Calculated properties

compound; space group; case; functional; remark; surface energy [J/m2]
Al3PdSc3Si2; P-62m; (10-10) slab, 5.7 Å slab; WC; doubtful: it includes the strain energy of another functional's geometry; 1.7